Calculated properties

polar orthorhombic Hf0.5Zr0.5O2 with both Si substitution (3.12% of cation sites) and uncompensated O-site vacancies (1.56% of O sites) (zero external stress, one Zr16Hf15SiO63 SQS supercell, one domain, index 1 for the long axis and 3 for the polar axis, pointing along P relative to fluorite) was studied in LDA (remark: not checked against measurements), where its piezoelectric constant e33 equals -1.34 C/m², its piezoelectric constant e31 equals -1.09 C/m², its piezoelectric constant e32 equals -1.45 C/m², its piezoelectric constant e15 equals -0.12 C/m² and its piezoelectric constant e24 equals 0.75 C/m².

Within r²SCAN, a Zn atom (neighbours O at 1.94, 1.94, 1.99 and 2.27 Å; H at 1.70 Å; nearest metal In at 3.02 Å; 1.7 Å from the defect) at interstitial H (charge 0; as H on metal; nearest metals Zn at 1.7 Å, Zn at 2.8 Å, Ga at 2.9 Å, In at 3.2 Å and In at 3.3 Å) in amorphous In-Ga-Zn oxide (In:Ga:Zn = 2:1:2) (remark: a learned potential made the glass; the structure isn't a minimum in HSE06; the isotropic part lacks core polarization; this form is never the stable one in HSE06) is found to have an isotropic ⁶⁷Zn hyperfine coupling of -7.7 MHz, a principal ⁶⁷Zn hyperfine value (smallest in size) of -14.3 MHz, a principal ⁶⁷Zn hyperfine value (middle in size) of 16.3 MHz and a principal ⁶⁷Zn hyperfine value (largest in size) of -25.0 MHz.

Within HSE06, an adatom of Sn on free-standing monolayer 1T-SnSe2 (remark: such sites, shapes and spins missed their lab check) is found to have a net spin moment (charge +2) of 0.0 μB, a net spin moment (charge +1) of 1 μB and a net spin moment (charge 0) of 0.0 μB.

Within HSE06+D3(BJ), the H interstitial near the amorphous HfO2/monolayer WSe2 interface (0.3 Å into the monolayer WSe2 from interface 1, bonded to 1 O at charge +1, bonded to 1 Hf at charge -1) (remark: one site in one model; shallow levels aren't counted; its depth differs with its charge) is found to have a stable charge with the Fermi level at the VBM of monolayer WSe2 of 1 e and a stable charge with the Fermi level at the CBM of monolayer WSe2 of -1 e.

The reaction O-H* + MoOCl4 → O-MoOCl3* + HCl at a full inhibitor layer of bis(dimethylamino)dimethylsilane (bound by SiMe2(NMe2)2 + H* → SiC4H12N* + C2H7N; 2.1 per nm²), less one molecule per cell, on amorphous SiO2 surface with an OH density of 4.1 nm⁻² (supercell area 1.45 nm², p_gas = 10 Pa) was studied in transition-state theory on rev-vdW-DF2//r²SCAN+rVV10 (remark: not checked against measurements; one patch of a glass that a learned potential made; the reference layer relaxed to a lower form; the slab has a lower form; with estimated vibrations), where its log10 of the reverse rate constant in s⁻¹ (400 °C) equals 8.6 and its log10 of the reaction probability per collision (400 °C) equals -6.5.

the gas-phase reaction AlMe2(CF3) → AlMe2 + CF3 was studied in a collision-limit estimate on r²SCAN-D4//PBE0-D3(BJ) (remark: not checked against measurements), where its log10 of an upper bound on the high-pressure rate constant in s⁻¹ (200 °C) equals -16.8, its log10 of an upper bound on the high-pressure rate constant in s⁻¹ (300 °C) equals -10.7 and its log10 of an upper bound on the high-pressure rate constant in s⁻¹ (400 °C) equals -6.5.

Within r²SCAN-D4/SMD//B3LYP-D4 with no outer waters and a literature proton hydration energy, the aqueous half-reaction [Cu(C5H7O2)(H2O)4]⁺ + e⁻ ⇌ [Cu(C5H7O2)(H2O)] + 3 H2O (ligand, in any protonation state: acetylacetonate) (remark: the same calculation in ωB97M-V/SMD missed its lab check; the method's mean absolute error on like measurements is 0.26 V) is found to have a standard reduction potential vs SHE of -0.26 V.

Within RPBE//r²SCAN+rVV10, the etch reaction HfF4(s) + 3 CH3SH(g) → HfF(SCH3)3(g) + 3 HF(g) of crystalline HfF4 in C2/c (remark: only r2SCAN+rVV10 has a lab check's verdict) is found to have an overall reaction energy per atom removed of 3.45 eV.

Within RPBE//rev-vdW-DF2, CHCHCHCHC(C)O* + O* → CCHCHCHC(C)O* + OH* on Ir(211) (remark: not checked against measurements) is found to have a reaction energy (each species adsorbed separately) of 0.24 eV.

Within HISS + transition-state theory with a kT/h prefactor, a Si dangling bond bonded to two C atoms and one N atom near the interface between nitrided SiO$_{2}$ and 4H-SiC(11$\bar{2}$0) (0.6 Å into the 4H-SiC from interface 1, total charge 0, reaction: Si-H → H in one of that atom's back bonds) (remark: one path at one site in one model; the bonds that change differ from those named; the same calculation in HSE06 missed its lab check) is found to have a log10 of the zero-point-corrected forward rate per second (at 125 °C) of -30.5, a log10 of the zero-point-corrected forward rate per second (at 400 °C) of -12.6, a log10 of the zero-point-corrected reverse rate per second (at 125 °C) of 5.3 and a log10 of the zero-point-corrected reverse rate per second (at 400 °C) of 8.6.

Within r²SCAN ΔSCF on r²SCAN+rVV10 geometries, an Al atom (in C2H6AlCl; bonded to 2 C and Cl, and to 2 Si and 2 Ti of the surface) of reacted AlMe2Cl (inserted into a surface bond) on pristine C54 TiSi2(001) (surface coverage 0.64 nm⁻²) (remark: its lab check passed, but had no case like this; the thin slab distorts; the surface is metastable, as it has a lower form; its calibration, in a metal, may not carry over; other products may be lower) is found to have a core-level Al 2p3/2 binding energy (from the Fermi level, calibrated to one measured line) of 73.72 eV.

Within RPBE + defect scattering theory, an Ir interstitial (Ir_i) in CoSi2 in Fm-3m, cubic (remark: not checked against measurements) is found to have a residual resistivity in the dilute limit of 7.30 μΩ cm per at.%.

the doubly charged C3H4O3 anion in the aqueous phase (singlet; ligand, in any protonation state: L-lactate) was studied in ωB97M-V/SMD//B3LYP-D4 with 12 explicit outer waters, where its mean total intrinsic atomic orbital charge on the outer waters equals -0.75 e.

Within r²SCAN-D4//ωB97X-D3(BJ), the gas-phase dissociative electron attachment e⁻ + PMe2(NHMe) → PMe(NHMe)⁻ + CH3 (remark: not checked against measurements) is found to have a thermochemical threshold energy at 0 K of 2.37 eV.

Within PBE0-D3(BJ)//ωB97X-D3(BJ), the gas-phase dissociative ionization e⁻ + Al(NEtMe2) → Al + NEtMe2⁺ + 2 e⁻ (remark: not checked against measurements) is found to have a thermochemical threshold energy at 0 K of 8.17 eV.

Within HSE06 on r²SCAN geometries, an In atom (neighbours O at 2.07, 2.10, 2.11, 2.12 and 2.39 Å; nearest metal Ga at 3.08 Å; 6.15 Å from the defect) at an O vacancy holding one H (charge 0; as H on metal; the missing O was bonded to 3 Ga; nearest metals Ga at 1.8 Å, Ga at 2.0 Å, Ga at 2.7 Å, Ga at 3.1 Å and Ga at 3.4 Å) in amorphous InGaO_x (In/Ga = 1/5) (remark: a learned potential made the glass; this form is never the stable one in HSE06) is found to have a net s spin on the atom (in its PAW sphere) of 0.006 electrons, a net p spin on the atom (in its PAW sphere) of 0.001 electrons and a net d spin on the atom (in its PAW sphere) of 0.001 electrons.

Within r²SCAN, the Zn–Ga complex (Zn_Si–Ga_Si) in Si-I (charge state -1) (remark: such values missed their lab check; one k-point can split like atoms by about 0.3 eV; the frozen core may make Si's shifts 10 to 20% too large) is found to have an initial-state Si 2p binding-energy shift from the perfect crystal (mean over 2 atoms 2.9 Å from the defect's centre) of -0.81 eV, an initial-state Si 2p binding-energy shift from the perfect crystal (one atom 3.0 Å from the defect's centre, the lower in value of 2 sorts there) of -0.85 eV, an initial-state Si 2p binding-energy shift from the perfect crystal (mean over 3 atoms 3.0 Å from the defect's centre, the higher in value of 2 sorts there) of -0.44 eV, an initial-state Si 2p binding-energy shift from the perfect crystal (mean over 2 atoms 4.1 Å from the defect's centre) of -0.38 eV, an initial-state Si 2p binding-energy shift from the perfect crystal (mean over 3 atoms 4.8 Å from the defect's centre) of -0.24 eV and an initial-state Si 2p binding-energy shift from the perfect crystal (mean over 3 atoms 4.9 Å from the defect's centre) of -0.12 eV.

A suspended (110)-oriented film, 2.83 nm in thickness, of CuAl2 in I4/mcm, tetragonal (27 atomic planes, both surfaces ending in Al 0.77 Å above the adjacent Cu plane as cut, current in the [001] direction at 300 K, from atomic-sphere projections) was studied in r²SCAN, where its share of the ballistic conductance (layer 13 from the top, Al) equals 1.6 % and its share of the ballistic conductance (layer 14 from the top, Cu) equals 8.0 %.

An F atom (bonded to Al of the surface; one of 3 alike) of reacted NF3 (split into NO (with O from the slab, with no bond to the surface) and 3 × F (on Al)) on bare alpha-Al2O3 (0001) (surface coverage 0.73 nm⁻²) was studied in HSE06 ΔSCF on r²SCAN+rVV10 geometries (remark: its lab check passed, but had no case like this; other products may be lower), where its core-level F 1s binding energy (from the vacuum level of the adsorbate-free surface, calibrated to one measured line) equals 689.38 eV.

Within r²SCAN+rVV10, one Na atom on free-standing monolayer 1H-WSe2 with one W vacancy (where it lands from above, in a periodic sheet of 80 atoms) is found to have a highest filled level relative to the vacuum (on the atom's side) of -4.42 eV and a lowest empty level relative to the vacuum (on the atom's side) of -4.06 eV.

A surface Al atom (bonded to 6 Ni and 3 Al, and to Cl of the adsorbate; 0.1 Å above the adsorbate-free surface's top heavy atom) beside intact adsorbed MoOCl4 on bare (110) face of NiAl (surface coverage 1.08 nm⁻²) was studied in r²SCAN ΔSCF on r²SCAN+rVV10 geometries (remark: its lab check passed, but had no case like this; may be in another magnetic state; at best metastable, as a reacted form is lower), where its core-level Al 2p3/2 binding-energy shift (relative to the substrate's own line) equals 0.40 eV, its initial-state part of the Al 2p3/2 shift (relative to the substrate's own line) equals 0.52 eV and its final-state (screening) part of the Al 2p3/2 shift (relative to the substrate's own line) equals -0.12 eV.

Within ωB97M-V//ωB97X-D3(BJ), gaseous IrF3 (name: iridium trifluoride) is found to have a Ir 5d share of the orbital emptied by vertical ionization of 78 %, a F 2p share of the orbital emptied by vertical ionization of 15 %, a Ir 6s share of the orbital emptied by vertical ionization of 6 % and a root-mean-square radius of the orbital emptied by vertical ionization of 1.2 Å.

Tetrakis(dimethylamido)hafnium adsorbed on a full inhibitor layer of trimethoxy(phenyl)silane (bound by SiPh(OMe)3 → SiC9H13O3* + ½ H2; 1.3 per nm²), less one molecule per cell, on clean (110) facet of W (1.48 nm² supercell) was studied in optB88-vdW//r²SCAN+rVV10 (remark: not checked against measurements), where its molecular adsorption energy (negative if bound) equals -2.50 eV.

Be_Al substitutional defect at the 180° DW on (21-30) in wz-AlN (IDB*, kink density 1 per 2.5 cells, wall displacement via kink migration, charge -1, wall coverage one defect per 82 Å²) was studied in PBEsol on r²SCAN+rVV10 geometries (remark: not checked against measurements; uncorrected for its images' field, which can attract the wall), where its binding energy to the wall (positive if they attract) equals 0.140 eV and its size of its energy difference between the two domains equals 0.000 eV.